According to PET-MAD-S 1.6 (machine-learned potential), Y₂NBi (P4/nmm) (+6.75% shear, axes [100] and [001]) has a strain energy of 7.261 meV per atom and a shear stress component of 1.559 GPa.
According to r²SCAN, RhCu₃ (I4/mmm) (+3.6% shear, axes [100] and [001]) has an avg. NN distance rNN of 2.521 Å, a minimum first-shell distance around Cu of 2.517 Å and a longest Cu bond length in the first coordination shell of 2.626 Å.
At the HSE06+D3 level, C₆H₈O₄ (P1) ((010) biaxial strain, ε = +2.4%) (remark: doubtful) shows a CBM effective mass of 2.78 m_0.
At the PBEsol level, SrCaPd2Sn4Si2 (C2) (on the lattice of SrCaPd2Ga4Si2) shows an electronic density of states near the Fermi level (within about 0.2 eV) of 0.419 states/eV per atom.
At the MACE-MPA-0 (machine-learned potential) level, NiAgCuAl (Pmmm) shows a K0 of 135 GPa.
According to PBEsol, Nb₃Mo₃PbGe (R3) has an atomic volume of 16.7 A^3/atom.
According to GW (G0W0@HSE06), cinnabar-type mercury(II) selenide has an energy at which optical absorption first reaches 10 per micrometre of 2.915 eV, a 589 nm reflectivity of 29.96 %, an index of refraction at 589 nm of 3.412, an optical extinction coefficient at a wavelength of 589 nm of 0.140, an index of refraction at 193 nm of 1.475 and an optical extinction coefficient at a wavelength of 193 nm of 2.135. In the lab, HgSe (F-43m) shows a refractive index of 3.46 (at 589 nm).
At the r²SCAN level, C₈O₄Se₂ (Pnnm) (P = 2 GPa) shows a calculated smallest direct gap of 1.244 eV.